Relaxed structures from a DFT study of the recoil ejection of AlF from the surface of initially bare Al(111), then modified (added F: 7.3 per nm²)

They can include metastable forms, forms that only their symmetry keeps from distorting, and reference structures, such as a clean host or a free molecule. Many lattices were held, and may come from another functional. Learned potentials proposed many of the starting structures, and made any amorphous part.

A slab (60 Al and 6 F atoms), relaxed in r2SCAN with the first 24 atoms held:
66
Lattice="9.7696 0 0 -4.8848 8.4608 0 0 0 27.8" pbc="T T F"
Al 3.256 0 2
Al 8.141 0 2
Al 0.814 1.41 2
Al 5.699 1.41 2
Al -1.628 2.82 2
Al 3.256 2.82 2
Al 0.814 4.23 2
Al 5.699 4.23 2
Al -1.628 5.641 2
Al 3.256 5.641 2
Al -4.071 7.051 2
Al 0.814 7.051 2
Al 1.628 0 4.303
Al 6.513 0 4.303
Al -0.814 1.41 4.303
Al 4.071 1.41 4.303
Al 1.628 2.82 4.303
Al 6.513 2.82 4.303
Al -0.814 4.23 4.303
Al 4.071 4.23 4.303
Al -3.256 5.641 4.303
Al 1.628 5.641 4.303
Al -0.814 7.051 4.303
Al 4.071 7.051 4.303
Al 2.436 1.408 6.707
Al 7.33 1.391 6.67
Al -0.012 2.818 6.716
Al 4.881 2.82 6.671
Al 2.431 4.216 6.657
Al 7.309 4.216 6.688
Al -0.007 5.635 6.67
Al 4.873 5.623 6.701
Al -2.458 7.049 6.673
Al 2.447 7.034 6.688
Al -0.014 8.452 6.688
Al 4.879 8.454 6.688
Al 3.276 0.004 9.025
Al 5.711 1.43 9.02
Al -1.64 5.651 9.021
Al 0.812 1.417 9.052
Al 8.105 2.829 9.059
Al 3.25 2.863 9.064
Al 0.84 4.244 9.072
Al 3.262 5.638 9.085
Al 0.849 7.024 9.06
Al 5.697 7.015 9.067
Al 3.242 8.434 9.065
Al 5.67 4.246 9.23
Al 4.059 1.459 11.296
Al -0.792 4.228 11.311
Al -0.753 7.133 11.33
Al 1.668 0.072 11.37
Al 6.495 0.066 11.376
Al -0.79 1.452 11.387
Al 1.656 2.884 11.39
Al 4.13 7.136 11.373
Al 6.554 2.847 11.571
Al -3.088 5.74 11.551
F 2.317 4.116 12.62
Al 2.949 5.686 13.158
F 6.151 3.06 13.558
F -3.169 5.692 13.602
F 4.166 4.855 14.274
F 1.855 6.23 14.279
Al 5.838 4.456 14.497
F 6.206 4.336 16.081
